Calculated properties

With r2SCAN+rVV10, we obtain for monoclinic Na(NH3)I (P21/m, No. 11) a heat of formation of -0.73 eV per atom. With optB86b-vdW, we obtain for rhombohedral LiGaNb2Se4Cl3 (R3, No. 146) a ρ of 4.32 g/cc, a ΔE vs. competing phases of 45 meV atom⁻¹ and a total DOS at the Fermi energy of 0.28 per eV per atom. Calculations on monoclinic AgMg3Pd(PO4)3(010) (C2/c, No. 15) with r2SCAN+rVV10 yield a surface energy σ of 0.98 J m-2. Calculations on orthorhombic CsRbBa3IrTa3O13 (Amm2, No. 38) with HSE yield a theoretical band gap E_g of 1.64 eV. With r2SCAN+rVV10, we obtain for Mg3Si4H4Br6 (P-3m1) a heat of formation of -0.88 eV per atom. Calculations on MoPt2-type WPt2(013) with GGA-PBEsol yield a surface energy σ of 2.70 J m-2. Calculations on triclinic Sc2VO5 (P1, No. 1) with r2SCAN+U (remark: the magnetic order is undecided) yield a maximum on-site magnetic moment of 1.47 Bohr magnetons and a magnetic polarization J of 0.13 T. Calculations on monoclinic Li4Ca3Si2N6(001) (C2/m, No. 12) with r²SCAN yield a surface energy σ of 1.16 J m-2. Calculations on orthorhombic KGaO2 (Pbca, No. 61) with HSE yield a theoretical min. direct gap of 4.94 eV, a ρ of 3.83 g/cc and a ΔE vs. competing phases of -132 meV atom⁻¹. In experiments on it, the density is 3.78 g/cm³. With r²SCAN, we obtain for the (211) surface of NiGe2 (Fm-3m) (no spin) a surface energy σ of 0.97 J m-2. With r²SCAN, we obtain for ReGaSi (Fdd2) a heat of formation of -0.19 eV per atom. Calculations on tetragonal KTi2As2O (P4/mmm, No. 123) with r²SCAN (remark: the magnetic order is undecided) yield a net magnetization of 0.11 μB/atom.